A copper interstitial (Cu_{i}) in α-PbO2-type germanium(IV) oxide was studied in r2SCAN, against HSE06's band edges, where its deepest defect transition level, from the nearer of the VBM and CBM equals 1.43 eV. Interstitial H in Hg2CdTeSe2 (Cmc21) was studied in a hydrogen-like model (on r2SCAN+rVV10's band mass) (remark: a hydrogen-like estimate), where its deepest defect transition level, from the nearer of the VBM and CBM equals 0.00 eV and its donor energy level below the bottom of the conduction band equals 0.00 eV. Within r2SCAN, against HSE06's band edges, an oxygen vacancy defect (Vac_{O}) in trirutile magnesium ditantalate is found to have a deepest defect transition level, from the nearer of the VBM and CBM of 0.84 eV. Within r2SCAN+rVV10, against HSE06's band edges, an arsenic substitutional on selenium (As_{Se}) in ordered Sn0.25Ge0.75Se2O6 (P21/c, #14) is found to have a deepest defect transition level, from the nearer of the VBM and CBM of 2.48 eV and an acceptor transition level relative to the valence band maximum of 2.62 eV. Within r2SCAN+rVV10, against HSE06's band edges, a germanium substitutional on arsenic (Ge_{As}) in As3 Bi1 O6 (R-3m, #166) (remark: relaxed again to a c axis 8% shorter than its try's) is found to have a deepest defect transition level, from the nearer of the VBM and CBM of 2.00 eV, a donor energy level below the bottom of the conduction band of 2.74 eV and an acceptor transition level relative to the valence band maximum of 2.00 eV. A cobalt interstitial (Co_{i}) in molybdic anhydride-II (P21/m, #11) was studied in r2SCAN+rVV10, against HSE06's band edges, where its deepest defect transition level, from the nearer of the VBM and CBM equals 1.47 eV, its donor energy level below the bottom of the conduction band equals 0.43 eV and its acceptor transition level relative to the valence band maximum equals 2.85 eV. As on Se's site in Be2TeSe (Pca21) was studied in r2SCAN+rVV10, against HSE06's band edges, where its deepest defect transition level, from the nearer of the VBM and CBM equals 0.58 eV and its acceptor transition level relative to the valence band maximum equals 0.58 eV. An oxygen substitutional on nitrogen (O_{N}) in In2 N12 Sn5 Zn5 (Pc, #7) was studied in a hydrogen-like model (on r2SCAN+rVV10's band mass) (remark: a hydrogen-like estimate), where its deepest defect transition level, from the nearer of the VBM and CBM equals 0.01 eV and its dopant donor ionization energy EC − ED equals 0.01 eV. A lead substitutional on bismuth (Pb_{Bi}) in Ag3 Bi1 S3 (R3c, #161) was studied in a hydrogen-like model (on r2SCAN's band mass) (remark: a hydrogen-like estimate), where its deepest defect transition level, from the nearer of the VBM and CBM equals 0.03 eV and its dopant acceptor ionization energy EA − EV equals 0.03 eV. Within r2SCAN, against HSE06's band edges, interstitial Cu in chalcopyrite BeSiN2 (I-42d) is found to have a deepest defect transition level, from the nearer of the VBM and CBM of 1.38 eV. A sodium substitutional on strontium (Na_{Sr}) in Ir1 O6 Sr2 Ta1 (I4/m, #87) was studied in a hydrogen-like model (on r2SCAN's band mass) (remark: a hydrogen-like estimate), where its deepest defect transition level, from the nearer of the VBM and CBM equals 0.07 eV and its dopant acceptor ionization energy EA − EV equals 0.07 eV. Within r2SCAN+rVV10, against HSE06's band edges, Sb on Te's site in Cu2InGaTe2Se2 (C2) is found to have a deepest defect transition level, from the nearer of the VBM and CBM of 0.24 eV, an acceptor transition level relative to the valence band maximum of 0.24 eV, a classical carrier capture barrier ΔEb of 1.70 eV and an acceptor PL peak energy of 0.67 eV. Within r2SCAN+rVV10, against HSE06's band edges, a phosphorus substitutional on sulfur (P_{S}) in ordered InSe0.75S0.25 (P63mc, #186) is found to have a deepest defect transition level, from the nearer of the VBM and CBM of 0.17 eV and a dopant acceptor ionization energy EA − EV of 0.17 eV. A hydrogen interstitial (H_{i}) in Be2 Cu1 Ga1 Te4 (I-4, #82) was studied in r2SCAN+rVV10, against HSE06's band edges, where its deepest defect transition level, from the nearer of the VBM and CBM equals 0.75 eV, its donor energy level below the bottom of the conduction band equals 0.86 eV, its acceptor transition level relative to the valence band maximum equals 0.75 eV and its formation energy of H_i⁺ at the VBM equals 1.34 eV. P on Te's site in MgCd2ZnTe4 (I-4) was studied in r2SCAN+rVV10, against HSE06's band edges, where its deepest defect transition level, from the nearer of the VBM and CBM equals 0.10 eV, its donor energy level below the bottom of the conduction band equals 2.04 eV and its ionisation energy of the P acceptor (EA − E_VBM) equals 0.10 eV. A sodium substitutional on calcium (Na_{Ca}) in Ca5 Ge3 O11 (C2/m, #12) was studied in r2SCAN, against HSE06's band edges, where its deepest defect transition level, from the nearer of the VBM and CBM equals 1.49 eV and its acceptor transition level relative to the valence band maximum equals 1.49 eV. Interstitial H in CuHgBe2GaTe5 (P21) was studied in r2SCAN+rVV10, against HSE06's band edges, where its deepest defect transition level, from the nearer of the VBM and CBM equals 0.31 eV, its donor energy level below the bottom of the conduction band equals 1.30 eV, its acceptor transition level relative to the valence band maximum equals 0.31 eV and its formation energy of H_i⁺ at the VBM equals 1.47 eV. Within r2SCAN, against HSE06's band edges, a cadmium substitutional on gallium (Cd_{Ga}) in Ga2 Se1 Si1 (I-42d, #122) is found to have a deepest defect transition level, from the nearer of the VBM and CBM of 0.34 eV and an ionisation energy of the Cd acceptor (EA − E_VBM) of 0.34 eV. Within r2SCAN+rVV10, against HSE06's band edges, a hydrogen interstitial (H_{i}) in Br9 Ca1 Cs3 Sn2 (Pnma, #62) is found to have a deepest defect transition level, from the nearer of the VBM and CBM of 1.38 eV, a donor energy level below the bottom of the conduction band of 2.06 eV and an acceptor transition level relative to the valence band maximum of 1.38 eV. A phosphorus substitutional on sulfur (P_{S}) in wurtzite-stannite CZGeS was studied in r2SCAN, against HSE06's band edges, where its deepest defect transition level, from the nearer of the VBM and CBM equals 0.28 eV and its dopant acceptor ionization energy EA − EV equals 0.28 eV. A hydrogen interstitial (H_{i}) in ottemannite ditin trisulfide (Pnma, #62) was studied in r2SCAN+rVV10, against HSE06's band edges, where its deepest defect transition level, from the nearer of the VBM and CBM equals 0.25 eV, its donor energy level below the bottom of the conduction band equals 0.25 eV, its acceptor transition level relative to the valence band maximum equals 0.99 eV and its formation energy of H_i⁺ at the VBM equals 0.45 eV. Interstitial H in AgZnInTe3 (Cm) was studied in r2SCAN+rVV10, against HSE06's band edges, where its deepest defect transition level, from the nearer of the VBM and CBM equals 0.45 eV, its donor energy level below the bottom of the conduction band equals 0.45 eV, its acceptor transition level relative to the valence band maximum equals 0.57 eV and its formation energy of H_i⁺ at the VBM equals 1.23 eV. Within r2SCAN, against HSE06's band edges, As on Se's site in Be4Se3S (P63mc) is found to have a deepest defect transition level, from the nearer of the VBM and CBM of 1.24 eV, an acceptor transition level relative to the valence band maximum of 1.24 eV, a classical carrier capture barrier ΔEb of 3.00 eV and an acceptor PL peak energy of 2.25 eV. A boron substitutional on silicon (B_{Si}) in Bi2 O7 Si2 (C2/m, #12) was studied in r2SCAN, against HSE06's band edges, where its deepest defect transition level, from the nearer of the VBM and CBM equals 0.83 eV and its acceptor transition level relative to the valence band maximum equals 0.83 eV.